{"formula": "MgRu₂O₆", "sg": "P4₂/mnm", "case": "(100) slab, terminated by 2 O over O", "xc": "r²SCAN", "theoretical surface band gap [eV]": 0.23}
{"formula": "La₃AgSnS₇", "sg": "P6₃", "case": "(11-20) slab, terminated by La over S", "xc": "r²SCAN", "theoretical surface band gap [eV]": 1.15}
{"formula": "LiTaO₃", "sg": "Pnma", "case": "(001) slab, terminated by O (out of 3 O) over a half-occupied layer of Li, Ta, 3 O, 2 O (out of 3 O) and Ta", "xc": "r²SCAN", "theoretical surface band gap [eV]": 2.60}
{"formula": "Ba₈V₇O₂₂", "sg": "C2/m", "case": "(20-1) slab, terminated by 2 O (out of BaO₂) over BaO, VO, Ba (out of BaO₂) and O", "xc": "r2SCAN+U", "theoretical surface band gap [eV]": 0.39}
{"formula": "Pb₂ZrTiO₆", "sg": "I4mm", "case": "(100) slab, terminated by 2 O over Pb₂ZrTiO₂", "xc": "r²SCAN", "theoretical surface band gap [eV]": 2.61}
{"formula": "Y₂ScN₃", "sg": "Immm", "case": "(101) slab, terminated by YN over ScN", "xc": "r²SCAN", "theoretical surface band gap [eV]": 0.27}
{"formula": "Mg3SeS2", "sg": "Immm", "case": "(103) surface, ending in Mg3SeS2 over Mg3SeS2", "xc": "r²SCAN", "theoretical surface band gap [eV]": 2.78}
{"formula": "C₄H₁₄F₂N₂O₁₀P₂U₂", "sg": "P-1", "case": "(001) slab, terminated by H (out of NHF) over NF (out of NHF) and H", "xc": "r2SCAN+rVV10", "theoretical surface band gap [eV]": 2.74}
{"formula": "Sr₂ScNbO₆", "sg": "P2₁/c", "case": "(010) slab, terminated by 2 O over Sr₂ScNbO₂", "xc": "r²SCAN", "theoretical surface band gap [eV]": 3.08}
{"formula": "NbVF6", "sg": "P-1", "case": "(110) surface, ending in F over F and F", "xc": "r2SCAN+U", "theoretical surface band gap [eV]": 0.43}
{"formula": "SrO2", "sg": "Pnma", "case": "(010) surface, ending in SrO2 over SrO2", "xc": "r²SCAN", "theoretical surface band gap [eV]": 2.37}
{"formula": "CuGaAl₄Se₈", "sg": "P-42m", "case": "(103) slab, terminated by a half-occupied layer of CuGa over 2 Se", "xc": "r²SCAN", "theoretical surface band gap [eV]": 0.00}